When cubic SnHf3O4H6 (Fm-3m) (at 12 GPa) is calculated with DFT-LDA, the calculated smallest valence-to-conduction band gap at the same k-point is 0.863 eV.